| crystal | space group | case | method | typical Nb–Nb NN distance [angstrom] | typical interatomic distance from niobium to the closest aluminum atom [angstrom] | typical interatomic distance from niobium to the closest nickel atom [angstrom] | typical Al–Al NN distance [angstrom] | typical interatomic distance from aluminum to the closest nickel atom [angstrom] | typical Ni–Ni NN distance [angstrom] |
|---|---|---|---|---|---|---|---|---|---|
| NiAl | #221 | niobium atoms randomly occupying aluminum lattice sites, defect site fraction 2.8/100 overall, 6% on Al sites, spin-polarized with FM initial guess | DFT (PBEsol) | 4.50 | 2.87 | 2.52 | 2.85 | 2.47 | 2.84 |